r2SCAN meta-GGA run on Y3Si2C2 [I4/mmm, no. 139] (remark: without LO-TO splitting) finished: highest phonon wavenumber at q = 0 (without LO–TO splitting) = 818 cm-1